Computed values

DFT-PBE run on monoclinic NiMn3Te4 [C2/m] finished: average distance from the Ni site to its 8 nearest neighbors = 2.801 Å
DFT-PBEsol run on monoclinic RuNi3Si8 [C2/m] finished: average distance from the Ni site to its 8 nearest neighbors = 2.340 Å
DFT-PBEsol run on NiAu2AgSn4 [P2/m] finished: average distance from the Ni site to its 8 nearest neighbors = 2.666 Å